DFT results

formula, symmetry, case, theory, remark, result
Sn₂V₂Te₅, P-3m1, using the Ge₂V₂Te₅ cell parameters, DFT-LDA, -, net moment 0.47 μB/atom
Mn₂AlBi₃, P-6m2, P = 9 GPa, DFT-LDA, -, net moment 0.84 μB/atom
kesterite-type Cu₂ZnGeTe₄, -, +1.6% biaxial strain parallel to (001), DFT-LDA, -, "energy relative to the unstrained cell 3.030 meV/atom; mean in-plane stress, positive in tension 1.147 GPa"
KCu₄As₂, R-3m, -, DFT (r2SCAN), -, density of states within about 0.2 eV of the Fermi level 0.276 states/eV per atom
Li2TaNbO6, R-3, -, DFT (PBEsol), -, volume 10.6 Å³/atom
WMoTe4, P21/m, -, PBE+D3(BJ), -, density of states within about 0.4 eV of the Fermi level 0.332 states/eV per atom
TlAlSe2, I4/mcm, -, DFT (PBE), -, volume 27.4 Å³/atom
ordered CrP₀.₅As₀.₅, P-6m2, -, optB88-vdW, -, density of states within about 0.2 eV of the Fermi level 0.626 states/eV per atom; spin polarisation near the Fermi level 24.13 %; largest spin moment on one atom 2.255 μB
VNbO₄, P2₁, ISPIN = 1, DFT (PBE), -, volume 11.0 Å³/atom
ordered W₀.₅Mo₀.₅Ge₀.₅Si₁.₅, Pm, -, optB88-vdW, doubtful: it includes the strain energy of another functional's geometry, energy of formation -0.11 eV/atom
Sr₂MgReO₆, Fm-3m, -, DFT (PBE), -, density of states within about 0.2 eV of the Fermi level 0.374 states/eV per atom; spin polarisation near the Fermi level 75.20 %; shear modulus (Hill average) 75.04 GPa; Young's modulus (Hill average) 189.1 GPa; elastic constant C11 225.2 GPa; elastic constant C12 84.45 GPa
calcite-type scandium orthoborate, -, -, DFT (r2SCAN), -, lowest optical phonon at the zone centre (negative if imaginary) 187.6 cm⁻¹